Calculated properties

HNEtMe adsorbed on β-Si3N4(0001) with 6.0 NH2 and 6.0 NH per nm², undissociated, 0.67 molecules/nm² by r2SCAN+rVV10 → shortest hydrogen bond (N-H···N, from the surface's H to the acceptor) 2.10 Å
(0001) face of bare ruthenium, ordered monolayer of the thiol C8H18S (R-SH → RS* + ½ H2, R = octyl), 3.97 molecules/nm², 1 per cell by BEEF-vdW on rev-vdW-DF2 geometries (remark: this kind of calculation missed its lab check; such changes were mostly too negative) → change in work function on coating -1.96 eV
amorphous oxide of In and Ga in the atomic ratio 3:1, In atom (bonded to 5 O at 2.06 to 2.22 Å), defect-free quenched configuration #3 by LAK on r2SCAN geometries (remark: such values missed their lab check, which had only other elements; a learned potential made the glass) → quadrupole coupling C_Q of ¹¹⁵In 183 MHz
hydrogen-passivated Si(100)-2×1 surface with a single H on every dimer atom, O atom (in C2HF3O2; bonded to H and C) of reacted CF3COOH (inserted into a surface Si-Si bond), coverage 0.85 × 10¹⁴ cm⁻² by r2SCAN ΔSCF on r2SCAN+rVV10 geometries (remark: other products may be lower) → core-level O 1s binding energy (from the vacuum level of the adsorbate-free surface, calibrated to one measured line) 538.00 eV
AlH adsorbed on Al-terminated θ-CuAl2(001) by RPBE//rev-vdW-DF2 (remark: the same calculation in rev-vdW-DF2 missed its lab check) → formation energy (against Al(s) and H2(g)) 0.04 eV
F at the [1-10]-tilt Σ3 (112) coherent twin boundary in body-centered cubic Mo, interstitial site, solute coverage 2.74 atoms/nm² by LAK + Landauer transport (remark: the same calculation in r2SCAN missed its lab check on pure metals' clean boundaries) → specific resistance added to the clean boundary's 0.316 fΩ m², specific resistance 0.982 fΩ m², mean electron reflection probability 53.1 %, Landauer conductance per area 0.5407 ×10¹⁵ S/m²
Fe (Im-3m, no. 229), hydrogen interstitial migration, FM by PBEsol on rescaled RPBE geometries (remark: the same calculation in RPBE missed its lab check on activation energies) → migration barrier for diffusion in three dimensions (without zero-point energy) 0.09 eV, migration barrier for diffusion in three dimensions (with zero-point energy from RPBE) 0.04 eV
InGaZnO₄ (amorphous), Ga atom (bonded to 5 O; 2.67 Å from the defect) at interstitial H (charge -1; as H on metal; nearest metals In at 2.1 Å, In at 2.1 Å, Zn at 2.7 Å, Ga at 2.7 Å and In at 2.7 Å) by DFT (r2SCAN) (remark: such values missed their lab check; a learned potential made the glass; usually not the lowest form at this charge) → quadrupole coupling C_Q of ⁷¹Ga 21.3 MHz, field-gradient asymmetry η 0.13
gas-phase reaction MoCl5(OSiMe3) → MoCl5 + OSiMe3 by ωB97M(2)//PBE0-D3(BJ) (remark: not checked against measurements) → bond dissociation enthalpy at 298 K 266.7 kJ/mol
peroxide O-O dimer (self-trapped holes, defect charge +2) in amorphous In-Zn-O (1:5 In:Zn), within a few Å of an O site at E_V, original Zn–O bond distances 1.94/1.99/2.03/2.06 Å by HISS (remark: a learned potential made the glass; not checked against measurements, and a related check on crystals missed; one site in one model; includes a lasting rearrangement of the glass) → transition level below conduction band (+2/0) 2.03 eV, transition level above valence band (+2/0) 1.05 eV
CH₃CH(CH₃)NCHCHNC(CH₂)CH₃ on the Ni/Si-terminated (111) surface of NiSi by optB88-vdW//rev-vdW-DF2 (remark: the same calculation in rev-vdW-DF2 missed its lab check) → adsorption energy (negative if bound) -4.27 eV, formation energy (against CH4(g), NH3(g) and H2(g)) 5.21 eV
the gas-phase dissociative ionization e⁻ + LuBr3 → LuBr2⁺ + Br + 2 e⁻ by CCSD(T)//ωB97X-D3(BJ) (remark: not checked against measurements) → thermochemical threshold energy at 0 K 11.42 eV